DFT results

According to DFT (LDA), AlCsTe2 (C2/c) has a theoretical band gap of 1.89 eV.
According to DFT-PBEsol, the (110) surface of Nb5Mn4Ru (P4/mmm) (4.3 Å film) has a theoretical band gap of 0.00 eV.
According to DFT-HSE06, a slab cut parallel to the (110) plane of Ir8V (~11 Å thick ({100} of the parent cubic lattice)) has a theoretical band gap of 0.00 eV.
According to DFT-HSE06, the (010) surface of Y2ScAlO6 (P21/c) (11.1 Å film) has a theoretical band gap of 4.98 eV.